Simulation summary

WCl4I···AlClI2 product complex formed by gas-phase ligand exchange between WCl5 and AlI3, multiplicity: doublet by ωB97X-D3(BJ) -> W–Cl distance (bond broken in the reaction) 2.52 angstrom, W-Cl Mayer bond order (bond broken by the reaction) 0.53, Al–I distance (bond broken in the reaction) 5.46 angstrom, Al-I Mayer bond order (bond broken by the reaction) 0.00, separation of the tungsten and iodine atoms between which the reaction forms a bond 2.56 angstrom, Mayer bond order of the W–I bond formed in the reaction 1.33